DFT results

| Formula | Space group | System | Theory | Remark | Result |
|---|---|---|---|---|---|
| ordered TiNCl0.5Br0.5 | R3m | - | DFT (LDA) | - | harmonic mean of the directional hole effective masses 0.797 m_0 |
| ordered TiSi0.5Ge0.5 | P-6m2 | (010) face, d_slab = 5.2 Å | DFT-PBEsol | - | DOS near EF (about ±0.2 eV) 0.931 states/eV per atom |
| ordered MgS0.5Te0.5 | P3m1 | neutral Te self-interstitial (Te_i), 32-atom supercell | DFT-PBEsol | - | maximum host-atom displacement 0.898 angstrom |
| TaCrMoC3 | P3m1 | vanadium atom occupying a Ta lattice site, 11.1% V doping, +1% biaxial strain in the (0001) plane | DFT-PBE | - | DOS near EF (about ±0.4 eV) 0.523 states/eV per atom; spin polarisation near the Fermi level 8.61 %; M_tot per cell 14.97 μ_B; maximum site-projected spin moment 1.618 μ_B |
| Zn6STe5 | Cm | - | DFT-PBE | - | lattice parameter along the a axis 15.89 angstrom; lattice constant b 4.283 angstrom; length of lattice vector c 10.21 angstrom |
| MoW5 | Cmmm | - | EAM (force field) | - | atomic volume 15.9 A^3/atom |
| B2 FeCo | Pm-3m | - | DFT (LDA) | doubtful | DOS near EF (about ±0.4 eV) 0.652 states/eV per atom; spin polarisation near the Fermi level -54.64 % |
| TiNbSi4 | F222 | Zr atom occupying a Ti lattice site (Zr_Ti), on 1 of 6 sublattice sites | DFT-PBE | doubtful: it includes the strain energy of another functional's geometry | energy of substitution 0.11 eV |
| TaMo3 | Fm-3m | - | DFT-PBE | - | formation enthalpy -0.11 eV atom⁻¹ |
| InAlO3 | R3c | - | DFT-PBEsol | - | calculated smallest direct gap 2.450 eV |
| CoAgAl2 | P4/mmm | (110) surface, 4.0 Å film | DFT (LDA) | - | net spin moment 0.04 μ_B/atom |
| TiN | I4/mmm | C atom occupying a N lattice site (C_N), biaxial ε∥ = -0.75% on (001), doping level 1/16 | PET-OMAD-S (machine-learned potential) | - | energy of substitution 1.76 eV |
| ordered Hf0.25Zr0.75O2 | Pmm2 | Y atom occupying a Zr lattice site (Y_Zr) (site 2 of 2), on 1 of 6 sublattice sites | SCAN | - | M_tot per cell 1 μ_B; maximum site-projected spin moment 0.134 μ_B |
| ordered In0.5Ga0.5Te | R-3m | Mg atom occupying an In lattice site (Mg_In), on 1 of 7 sublattice sites | DFT-r2SCAN | - | energy of substitution -1.02 eV |
| ordered Sc0.4In0.2Al0.2Ga0.2N | Cm | - | vdW-DF-cx | - | conduction-band effective mass 0.53 m_0 |
| Ga5AlN6 | Cm | neutral Al on the Ga site (Al_Ga) (site 1 of 5), 36-atom simulation cell, with respect to the elemental phases | vdW-DF-C09 | doubtful: it includes the strain energy of another functional's geometry | formation energy -1.89 eV |